Calculated properties

trigonal HfAsI (space group P3m1, No. 156); r2SCAN+D4; smallest separation ΔE_min to the next band for near-edge hole states: 0.00 eV; hole effective mass in the lightest direction: 0.67 m_0; effective hole mass mh* along the direction of largest mass: 2.32 m_0; energy separation to the next band at the valence band maximum: 0.20 eV; average in-plane hole effective mass: 2.32 m_0